Simulation summary

Crystal	Space group	Method	Orbital magnetic moment of the most magnetic atom (r2SCAN) [Bohr magnetons]
lithium manganese tungsten chloride LiMnWCl$_6$	P312	r²SCAN with spin-orbit coupling in second variation	0.007